DFT results

transition-state theory on optB88-vdW//r²SCAN+rVV10 gives MoCl5 adsorbed on a-HfO₂ surface covered with fluorine at 6.7 atoms/nm² (A = 1.19 nm², P = 10 Pa) (remark: not checked against measurements; one patch of a glass that a learned potential made; the slab has a lower form) a log10 θ_eq of the intact molecule at 250 °C, neglecting reactions of -0.1.

optB88-vdW//r²SCAN+rVV10 predicts that the reaction [C6H5N]H* + Si2Cl6 → [C6H5N]Si(SiCl3)Cl2* + HCl at a full inhibitor layer of aniline (bound by aniline → C6H6N* + ½ H2; 4.5 per nm²), less one molecule per cell, on bare TiN(100) slab (slab cell with a surface area of 1.78 nm²) (remark: not checked against measurements; from a constrained structure, not a true saddle) has a transition-state energy relative to the separated reactants of 0.78 eV and a transition-state energy relative to the adsorbed state of 1.51 eV.

rev-vdW-DF2//r²SCAN+rVV10 predicts that the reaction C3H9Si* → CH3* + C2H6Si* at a full inhibitor layer of chlorotrimethylsilane (bound by SiMe3Cl → SiC3H9* + Cl*; 2.0 per nm²) on bare tungsten(110) (slab cell with a surface area of 1.48 nm²) (remark: r2SCAN+rVV10 missed its lab check on layers' densities and losses) has an activation barrier of 0.67 eV.

HSE06-D3(BJ)//r²SCAN+rVV10 predicts that the reaction O-[C3H9Si]* + Cu(dmap)2 → O-Cu(dmap)* + [C3H9Si]dmap (Cu(dmap)2 = bis(1-dimethylamino-2-propoxo)copper) at a full inhibitor layer of (dimethylamino)trimethylsilane (bound by SiMe3(NMe2) + H* → SiC3H9* + C2H7N; 2.8 per nm²) on a-SiO₂ with a surface OH coverage of 4.1 per nm² (slab cell with a surface area of 1.45 nm²) (remark: not checked against measurements; an unconfirmed saddle; one patch of a glass that a learned potential made; the slab has a lower form) has a transition-state energy relative to the separated reactants of 1.75 eV.